First-principles data

AlMe2Cl adsorbed on bare Ge(111), with adatoms and rest atoms (2×2), 0.60 intact molecules per nm² | r²SCAN+rVV10 | shortest bond from adsorbate Al to surface Ge 2.60 Å | largest change in Al-Cl bond length on adsorption 0.099 Å | largest change in Al-C bond length on adsorption 0.027 Å